Calculations on Hf(NEt2)4 adsorbed on amorphous SiO2 with 4.1 F per nm² (coverage 0.69 × 10¹⁴ cm⁻², molecular state) with RPBE-D3//r2SCAN+rVV10 (remark: not checked against measurements; one small patch, and a learned potential made the glass; the surface is metastable, as it has a lower form) yield an Ead (negative values indicate attraction to the surface) of -1.05 eV.